Calculated properties

When the (11-20) ZrHf surface (space group P-6m2) (thickness t = 7.9 Å) is calculated with PW91 (remark: doubtful), the density of states within about 0.2 eV of the Fermi energy is 0.929 states/eV per atom.
We ran PBEsol on Al₃Rh₂Ir (space group C2/m) and found that its lowest q = 0 optical phonon frequency ν_opt (minus sign if imaginary) is 117.6 1/cm.
When TiHfO₄ (space group I4₁md) is calculated with CHGNet 0.3.0 (machine-learned potential), the atomic volume is 11.7 Å3/atom.
When an isolated sheet of SnTaS₂Se₂ (space group P2/m) (2 ML) is calculated with PBE+D3(BJ), the cleavage energy Ecl is 0.43 J/m2.